First-principles data

We ran DFT (PBE) on MoFe3 (No. 225) (remark: doubtful) and found that its energy of mixing from Mo and Fe in the Im-3m structure is 59.03 meV/atom. We ran AM05 on the (110) surface of BiNbTe4 (Imma) (5.7 Å film) and found that its electron affinity is 4.43 eV.